Computed values

orthorhombic SrMgZn$_2$ (space group Pnma, orthorhombic)
functional: r2SCAN
Sr-4d N(E$_F$) per eV per Sr atom: 0.95
Zn-3d N(E$_F$) per eV per Zn atom: 0.006

ZnIn2Se4 (space group P3m1)
functional: r2SCAN+rVV10
average net Bader charge per Zn atom: 0.82 e
average net Bader charge per In atom: 1.17 e
average net Bader charge per Se atom: -0.79 e

tetragonal K$_4$Ag$_3$Cl$_{10}$ (space group I4/mmm, tetragonal)
functional: r2SCAN+rVV10
optical reflectivity R at 450 nm: 2 %
optical reflectivity R at 550 nm: 9 %
optical reflectivity R at 633 nm: 29 %
optical reflectivity R at 650 nm: 32 %

Ba6N3IBr2 (space group P-3m1)
functional: r2SCAN+rVV10
splitting of the top two valence bands: 0.00 eV

monoclinic Na$_2$BiNpSe$_4$ (space group P2/m, monoclinic)
functional: r2SCAN+rVV10
b-axis hole mass m$_h$,b: 0.45 m₀
effective hole mass along the crystallographic c axis: 16 m₀

CsK4AuBi2 (space group P63/mmc)
functional: r2SCAN+rVV10
volume per atom: 41.9 Å³ per atom

orthorhombic Sc$_5$MgIn$_4$ (space group Pmmm, orthorhombic)
functional: r2SCAN
zz component of the Mg electric-field-gradient tensor in its principal axis system: 0.83 ×10²¹ V/m²
(V$_{xx}$ − V$_{yy}$)/V$_{zz}$ at the Mg site: 0.01
Mg NQCC (absolute value): 4.00 MHz
maximum magnesium nuclear quadrupole resonance (NQR) frequency: 1.20 MHz

orthorhombic Ru$_2$Sn$_3$ (space group Pcca, orthorhombic)
functional: r2SCAN
Re ε$_r$ at 633 nm wavelength: 14
absorptive part ε$_2$ of the complex permittivity for 633 nm light: 21